{"formula": "a-In–Ga–Zn–O with cation ratio In:Ga:Zn = 3:1:1", "case": "Zn atom (bonded to 5 O; 2.59 Å from the defect) at interstitial H (charge -1; as a hydroxyl; nearest metals In at 2.3 Å, Zn at 2.3 Å, Zn at 2.6 Å, In at 2.7 Å and In at 2.8 Å)", "xc": "HSE06 on r2SCAN geometries", "remark": "such values missed their lab check; a learned potential made the glass; it may ionize in a larger cell; metals trap two of the electrons, and in HSE06 such forms are almost never as stable as charge +1", "⁶⁷Zn NQCC (C_Q) [MHz]": -19.8}
{"formula": "CH2CH2I on Ir(111) in the presence of preadsorbed Cp (1.9 × 10¹⁴ cm⁻²)", "case": "1.61 nm² cell", "xc": "rev-vdW-DF2", "remark": "this method missed its lab check on clean surfaces; the layer has a lower arrangement that the search missed", "formation energy taking CH4(g), HI(g) and H2(g) as reference states [eV]": 0.65}
{"formula": "Cl interstitial in amorphous Ga-Zn-O (Ga:Zn = 5:1)", "case": "at a site where it rests at charge -1 as a chloride ion, with Cl bonded to Zn at 2.35 Å, Ga at 2.52 Å, Fermi level at the conduction band minimum, against ½Cl2", "xc": "HSE06 (relaxed in HSE06)", "remark": "a learned potential made the glass; not checked against measurements; one site in one model; includes a lasting rearrangement of the glass", "E_form, charge state -1 [eV]": -0.97}
{"formula": "TiSi2", "sg": "Cmcm, #63", "case": "self-supporting film (orientation (010), thickness 2.93 nm), 21 atomic layers, both faces Si-terminated and cut 1.99 Å above the next Ti layer, 300 K, current along [100]", "xc": "DFT (r2SCAN)", "remark": "not checked against measurements", "G_ball/W [G₀/nm]": 15.5, "area-normalized ballistic conductance [×10¹⁵ S/m²]": 0.411, "ratio of ballistic conductance per cross-sectional area to that of the bulk": 1.13, "conductivity relative to bulk at the same constant relaxation time": 1.08}
{"formula": "gaseous ZnCl(NEtMe)", "case": "name: chloro(ethylmethylamido)zinc", "xc": "binary-encounter-Bethe (BEB) theory on G0W0 levels//ωB97X-D3(BJ)", "remark": "this method missed its lab check", "peak electron-impact total ionization cross section (TICS) [Å²]": 17.3}
{"formula": "SiC (4H polytype, (0001) surface, each top Si singly H-terminated)", "case": "etch step (*C)3Si• + IF5(g) → (*C)3SiF + IF4(g) (the dangling bond taking F from IF5), 0.98 nm² cell", "xc": "RPBE//r2SCAN+rVV10", "remark": "r2SCAN+rVV10 missed its lab check on barriers; no saddle was found; on the hexagonally stacked one of this polytype's two terraces; semilocal DFT tends to lower or remove radicals' barriers", "maximum energy increase from any state to any later state along the reaction path, counting desorption [eV]": 0.07}
{"formula": "theta-Al2O3", "case": "magnesium at the aluminum position, charge +1, spin 1, on the Al site with 6 O at a mean 1.93 Å, about Cs symmetry, nucleus: O with 3 Al at 1.76 to 1.90 Å, 2.95 Å from the atom with the most spin, mean of 2 alike", "xc": "DD-PBE0 on HSE06 geometries", "isotropic ¹⁷O hyperfine constant A_iso [MHz]": -2.80, "¹⁷O dipolar hyperfine coupling T (A∥ = a_iso + 2T) [MHz]": -2.44, "quadrupolar coupling constant χ of oxygen-17 [MHz]": 2.62, "Voronoi spin population of the atom [electrons]": 0.025}
{"formula": "clean Si0.5Ge0.5(100)-p(2×2) with buckled dimers", "case": "O atom (bonded to Mo, and to Si of the surface) of intact adsorbed MoO2Cl2, coverage 0.82 per nm²", "xc": "r2SCAN on r2SCAN+rVV10 geometries", "remark": "one random arrangement of the alloy; at best metastable, as a reacted form is lower", "O Bader charge (ground state) [e]": -1.24}
{"formula": "β-Ga2O3", "sg": "C2/m", "case": "Se on O's site, on the O site with 4 Ga neighbours at a mean 2.01 Å, net spin 0 μB at charge +6 and 1 μB at charge +5", "xc": "r2SCAN + one-dimensional multiphonon theory with HSE06 coupling", "remark": "it has rearranged away from the named sites; one charge is never the lowest (negative U); an unsure charge correction; from an extrapolated curve; other routes probably dominate; such values missed their lab check badly, and real capture can be far faster", "direct non-radiative multiphonon capture cross-section for electrons at room temperature, defect initially in charge state +6 [cm²]": 8.2e-16}
{"formula": "β-Si3N4", "case": "iridium at the silicon position, charge -2, spin 1/2, about C1 symmetry, nucleus: Si with 4 N at 1.63 to 1.77 Å, 3.04 Å from the atom with the most spin", "xc": "hybrid DFT (HSE06)", "remark": "the ground state is unsure", "Voronoi spin population of the atom [electrons]": 0.003, "integrated s spin density inside the atomic PAW sphere [electrons]": 0.001, "PAW-sphere p spin population of the atom [electrons]": 0.002, "d-orbital spin population in the atom's PAW sphere [electrons]": 0.001}
{"formula": "α-AlF3(01-12) at its sixfold site", "case": "ligand transfer F* + Zn(C2H5)2 → C2H5* + ZnF(C2H5), which hands C2H5 to a top Al atom (originally bonded to 6 F), 1.92 nm² cell", "xc": "r2SCAN+rVV10", "new C–Al bond length in the product [Å]": 1.96}
{"formula": "Cl interfacial diffusion along the coincidence boundary between Ir(111) and 3C-SiC(111) terminated by Si", "case": "matched at 4:3 surface cells, rotated by 30°, SiC strained by 1.9% and 1.9%", "xc": "DFT (r2SCAN)", "remark": "this method missed its lab check; an idealized interface", "diffusion activation energy along [-101], including any defect formation [eV]": 3.67, "diffusion activation energy along [1-21], including any defect formation [eV]": 3.67, "activation energy in the easiest direction minus the bulk value [eV]": 0.48, "segregation-corrected activation energy difference, Qgb + E_seg − Q_bulk (easiest direction) [eV]": -1.89}
{"formula": "single Pd adatom at an A step (with a square microfacet) of Ag(111)", "xc": "DFT (PBEsol)", "remark": "the same calculation in r2SCAN+rVV10 missed its lab check on metal adatoms", "adatom adsorption energy at the lower step edge, referenced to the isolated atom (negative if bound) [eV]": -3.859}
{"formula": "gas-phase abstraction Ru(EtCp)2 + F → Ru(cyclo[C(CHCH3)CHCHCHCH])(EtCp) + HF", "xc": "ωB97X-D3(BJ)", "ΔrS(298 K, 1 bar) [J/(mol K)]": 33.7, "vibrational zero-point term in ΔrH [kJ mol⁻¹]": -13.8}
{"formula": "Si-I", "case": "substitutional aluminum dopant adjacent to a substitutional boron dopant, net spin 1 μB at charge -1 and 0 μB at charge -2", "xc": "HISS", "remark": "the pair isn't bound at some charges; from an extrapolated curve; such barriers missed their lab check, and real ones can be far lower", "classical barrier for hole capture at charge state -2 (configuration-coordinate diagram) [eV]": 0.51}
{"formula": "bixbyite In2O3", "sg": "Ia-3, #206", "case": "tungsten at the indium position adjacent to zinc at the indium position, charge +2, on the In site with 6 O at 2.13 to 2.23 Å, atom: O with 1 W at 1.83 Å and 2 In at 2.37 Å, 1.8 Å from the defect", "xc": "r2SCAN ΔSCF", "remark": "such values missed their lab check", "O 1s core-level shift relative to the perfect crystal [eV]": 1.57, "initial-state contribution to the O 1s core-level shift relative to the perfect crystal [eV]": 1.74, "final-state relaxation contribution to the O 1s BE shift from the perfect-lattice value [eV]": -0.17}